Calculations on diffusion of Mn along the coincidence interface between Cu(111) and Ti-terminated TiN(111) (matched at 4:3 surface cells, rotated by 30°, TiN strained by -2.4% and -2.4%) with GGA-PBEsol (remark: the same calculation in r2SCAN missed its lab check; an idealized interface; may depend on the cell's width) yield an E$_m$^[$\bar{1}$01] (Mn interstitial/interstitialcy) of 0.70 eV and an E$_m$^[1$\bar{2}$1] (Mn interstitial/interstitialcy) of 0.70 eV.